Computed values

Compound  Case  Method  Remark  Result
diamond cubic silicon  interstitial Au atom (Au$_\text{i}$), BTE-RTA, T = 300 K, q = +1, n$_{def}$ = 1e20 cm⁻³, carrier-phonon scattering not included  PBEsol (partly with r2SCAN force constants) + T-matrix and Boltzmann transport  the same calculation in r2SCAN missed its lab check on dopants that give free carriers; from a small supercell, whose images affect the defect strongly; rough, as an atom is too loosely held to be harmonic  phonon frequency (below which 50% of the heat is carried) 2.6 THz; phonon mean free path (below which 50% of the heat is carried) 95 nm
Ru(0001)-(2×2) with 0.25 ML of O in hcp sites  C atom (in C2H6N; bonded to 3 H and N; C-N 1.47 Å) of the adsorbed product of the step SiMe3(NMe2) → SiMe3* + NMe2*, adsorbed at a surface density of 0.99 × 10¹⁴ per cm²  r2SCAN ΔSCF on r2SCAN+rVV10 geometries  not checked against measurements; the product may have lower forms  core-level C 1s binding-energy shift (relative to C bonded to 3 H and N in gaseous SiMe3(NMe2), after adding the adsorbate-free surface's work function) -0.80 eV; initial-state part of the C 1s shift (relative to C bonded to 3 H and N in gaseous SiMe3(NMe2), after adding the adsorbate-free surface's work function) 1.54 eV; final-state (screening) part of the C 1s shift (relative to C bonded to 3 H and N in gaseous SiMe3(NMe2), after adding the adsorbate-free surface's work function) -2.34 eV
COH_ads → CO_ads + H_ads on aluminum-terminated RuAl(100)  -  harmonic transition-state theory on RPBE//rev-vdW-DF2  -  log10 of the forward rate constant in s⁻¹ (200 °C) 5.0; log10 of the forward rate constant in s⁻¹ (300 °C) 6.4; log10 of the forward rate constant in s⁻¹ (400 °C) 7.4; log10 of the backward rate constant in s⁻¹ (300 °C, per site at unit coverages) -6.9
gaseous SeHCl  name: chlorohydridoselenium  ωB97X-D3(BJ)  -  harmonic wavenumber (mode 1 of 3 in ascending order) 446 cm-1; harmonic wavenumber (mode 2 of 3 in ascending order) 823 cm-1; harmonic wavenumber (mode 3 of 3 in ascending order) 2478 cm-1
amorphous Ga-Zn oxide (Ga:Zn = 5:1)  O atom (bonded to 3 Ga; 3.74 Å from the defect) at interstitial H (charge +1; as a hydroxyl; nearest metals Ga at 2.5 Å, Zn at 2.6 Å, Ga at 2.8 Å, Ga at 3.4 Å and Zn at 3.5 Å)  LAK on r2SCAN geometries  such values missed their lab check; a learned potential made the glass; includes a lasting rearrangement of the glass  quadrupole coupling C_Q of ¹⁷O 5.26 MHz
porous organosilicate glass (SiCOH) with two methyl groups to three Si (modelled as Si27C18O45H54)  one HCl molecule  transition-state theory on rev-vdW-DF2 on r2SCAN+rVV10 geometries  not checked against measurements; the glass is a bond-switching model; may hold only below about 10^5 Pa; uncertain by an order of magnitude or more; a real film may be far more permeable; in some cells a lower path may be missing, or the top is approximate, as no saddle converged, or the gas only turns or shifts at the saddle  log10 of the permeability in mol/(m s Pa) (dilute gas, 25 °C, median over 5 cells) -10.1
4-atom Cu cluster on the bare m-HfO$_2$($\bar{1}$11) surface  energetically preferred 3D or upright adsorption geometry  r2SCAN+rVV10  -  shortest Cu-Cu distance within the cluster 2.25 Å; shortest distance to a surface O atom 1.86 Å; net Bader charge on the cluster 0.14 e; net Hirshfeld spin moment on the cluster 0.0 μB; adhesion energy against the free cluster frozen in this shape (positive if bound) 4.31 eV
in-plane diffusion of C in the Σ3 (112)/[1$\bar{1}$0] symmetric tilt GB of BCC Mo  -  RPBE  the same calculation in r2SCAN missed its lab check  segregation energy from its most stable site in bulk Mo (negative if bound) -1.23 eV